Computed values

We ran HSE06 on Mg substituting for In, with H added, near the a-Al2O3/a-In3GaZn2O8 interface (2.4 Å into the amorphous In3GaZn2O8 from interface 1) (remark: one site in one model; this method missed its lab check) and found that its Fermi level above the amorphous In3GaZn2O8 VBM at which charge states +2 and 0 have equal formation energy is 1.08 eV.
When the removal of CF3 from gaseous Te(CF3)2 to leave Te(CF3) is calculated with ωB97M-V//ωB97X-D3(BJ) (remark: not checked against measurements), the bond dissociation energy (BDE) at 0 K is 2.19 eV.
When an O atom (bonded to 1 In, 1 Ga and 2 Zn; to 1 In, 1 Ga and 1 Zn without the defect; 3.66 Å from the defect) at interstitial H (charge -1; as H on metal; nearest metals Ga at 1.7 Å, Ga at 2.0 Å, Zn at 2.9 Å, Ga at 2.9 Å and Ga at 3.4 Å) in amorphous InGaZnO4 of low density (5.53 g/cm³) is calculated with LAK on r²SCAN geometries (remark: such values missed their lab check; a learned potential made the glass; usually not the lowest form at this charge; includes a lasting rearrangement of the glass), the ¹⁷O C_Q is -4.10 MHz.
When the reaction Br* + H* → HBr (ligand's removal by adsorbed hydrogen; following HBr → Br* + H*) on pristine W(110) surface (1.13 nm² cell) is calculated with r²SCAN+rVV10 (remark: not checked against measurements), the reaction energy to the separated products is 3.29 eV.